Crystal	Symmetry	System	Method	Remark	Result
cubic V6SnGe	Pm-3	-	SevenNet-0 (machine-learned potential)	-	bulk modulus 163 GPa
tetragonal Ag2VCl5Br	I4mm	-	PET-OMat-S (machine-learned potential)	without LO-TO splitting	highest phonon wavenumber at q = 0 (without LO–TO splitting) 384 cm^-1
Cs2CrClBr5	I4mm	-2.4% biaxial strain in the (001) plane	r²SCAN+SOC	-	electronic DOS in a window of about ±0.2 eV centered on the Fermi energy 0.556 states/eV per atom; largest atomic spin magnetic moment 2.863 μB; largest absolute orbital contribution to an atom's magnetic moment 0.023 μB
cubic Ba2MgUO6	Fm-3m	-	r2SCAN	-	calculated smallest direct gap 2.321 eV
cubic Ti6PtIn	Pm-3	P = 6 GPa	optB88-vdW	-	electronic DOS in a window of about ±0.2 eV centered on the Fermi energy 1.222 states/eV per atom
Ca4Au4AlCd	Pmmm	-	PET-OMat-S (machine-learned potential)	without LO-TO splitting	highest phonon wavenumber at q = 0 (without LO–TO splitting) 217 cm^-1
tetragonal W3Si2	P4/mbm	biaxially strained by -2% in the (001) plane	optB86b-vdW	-	electronic DOS in a window of about ±0.2 eV centered on the Fermi energy 0.536 states/eV per atom
monoclinic CuNCO	P21/m	under biaxial strain of +1.5% in the (001) plane, other dimensions fixed	TPSSh	-	calculated smallest direct gap 4.116 eV
monoclinic CdN4H8Cl2	C2/m	-	HSE06+BSE	-	ground-state direct-exciton binding energy 0.889 eV; energy of the lowest optically active exciton 5.233 eV; absorption edge at α = 10 μm⁻¹ 5.137 eV; optical reflectance for 589 nm light 8.261 %; refractive index at 589 nm 1.807
Ta2MoS2Se4	P3m1	-	MS0	doubtful: it includes the strain energy of another functional's geometry	ΔE_f -0.74 eV/atom
orthorhombic CuCoSnSe4	Imma	-	HSE06	-	calculated smallest direct gap 0.637 eV
triclinic MgLiCuSnSTe3	P1	-	PBEsol	-	absorption edge at α = 10 μm⁻¹ 1.288 eV; optical reflectance for 589 nm light 25.80 %; refractive index at 589 nm 2.834; extinction coefficient at 589 nm 0.759; refractive index at 193 nm 1.537; extinction coefficient at 193 nm 2.080
hexagonal YAuPb	P63/mmc	-	HSE06	-	calculated electronic band gap 0.00 eV
Mn4GaSn3	R3	-	r2SCAN	-	volume 18.1 A^3/atom
tetragonal Ba2AgTl4Al3	P-4m2	-	PET-OMat-S (machine-learned potential)	-	bulk modulus 36 GPa
Pt4Cu3Al	I4/mmm	-	PET-OMAD-S (machine-learned potential)	-	Hill shear modulus 70.35 GPa; E_VRH 188.8 GPa; C11 287.3 GPa; C12 148.2 GPa; C13 174.1 GPa; C33 228.3 GPa